{"compound": "FeLi₂O₃", "space_group": "C2/m, no. 12", "system": "double counting: following, kelvin: 600", "method": "PBEsol+DMFT at 600 K", "relative spectral weight of the magnetic ions at the poorer edge of that gap [%]": 43}
{"compound": "RhNiLa₂O₆", "space_group": "P2₁/c, no. 14", "system": "double counting: following, kelvin: 600", "method": "PBEsol+DMFT at 600 K", "relative spectral weight of the magnetic ions at the poorer edge of that gap [%]": 63}
{"compound": "K3NiO3", "space_group": "C2/m", "system": "double counting: following, kelvin: 600", "method": "PBEsol+DMFT at 600 K", "relative spectral weight of the magnetic ions at the poorer edge of that gap [%]": 56}
{"compound": "post-perovskite Mn₂O₃", "system": "double counting: following, kelvin: 600", "method": "PBEsol+DMFT at 600 K", "relative spectral weight of the magnetic ions at the poorer edge of that gap [%]": 44}
{"compound": "NbMnBr₆", "space_group": "P312, no. 149", "system": "double counting: following, kelvin: 600", "method": "PBEsol+DMFT at 600 K", "relative spectral weight of the magnetic ions at the poorer edge of that gap [%]": 0.0}
{"compound": "alpha-NaFeO2", "space_group": "R-3m", "system": "double counting: following, kelvin: 600", "method": "PBEsol+DMFT at 600 K", "relative spectral weight of the magnetic ions at the poorer edge of that gap [%]": 49}
{"compound": "Fe₃Ca₃O₈", "space_group": "Cm, no. 8", "system": "double counting: following, kelvin: 600", "method": "PBEsol+DMFT at 600 K", "relative spectral weight of the magnetic ions at the poorer edge of that gap [%]": 11}
{"compound": "GaNiNd₂O₆", "space_group": "P1̄, no. 2", "system": "double counting: following, kelvin: 600", "method": "PBEsol+DMFT at 600 K", "remark": "4f levels left out", "relative spectral weight of the magnetic ions at the poorer edge of that gap [%]": 0.0}
{"compound": "Ac2V2O3Te2", "space_group": "I4/mmm", "system": "double counting: following, kelvin: 600", "method": "PBEsol+DMFT at 600 K", "relative spectral weight of the magnetic ions at the poorer edge of that gap [%]": 72}
{"compound": "PtCoBa₂O₆", "space_group": "P3̄m1, no. 164", "system": "double counting: following, kelvin: 600", "method": "PBEsol+DMFT at 600 K", "relative spectral weight of the magnetic ions at the poorer edge of that gap [%]": 47}
{"compound": "zinc-blende MnSe", "space_group": "F-43m", "method": "PBEsol+DMFT at 600 K", "relative spectral weight of the magnetic ions at the poorer edge of that gap [%]": 0.0}
{"compound": "CrAg₂Cs₂S₄", "space_group": "P4₂/mcm, no. 132", "method": "PBEsol+DMFT at 600 K", "relative spectral weight of the magnetic ions at the poorer edge of that gap [%]": 48}
{"compound": "GaNiAcLaO₆", "space_group": "Cm, no. 8", "system": "double counting: following, kelvin: 600", "method": "PBEsol+DMFT at 600 K", "relative spectral weight of the magnetic ions at the poorer edge of that gap [%]": 0.0}
{"compound": "VNiO₃", "space_group": "P1̄, no. 2", "system": "double counting: following, kelvin: 600", "method": "PBEsol+DMFT at 600 K", "relative spectral weight of the magnetic ions at the poorer edge of that gap [%]": 81}
{"compound": "MnBaO₂", "space_group": "P4/mmm, no. 123", "system": "double counting: following, kelvin: 600", "method": "PBEsol+DMFT at 600 K", "relative spectral weight of the magnetic ions at the poorer edge of that gap [%]": 0.0}
{"compound": "CoRh2Se4", "space_group": "Fd-3m", "system": "double counting: following, kelvin: 600", "method": "PBEsol+DMFT at 600 K", "relative spectral weight of the magnetic ions at the poorer edge of that gap [%]": 10}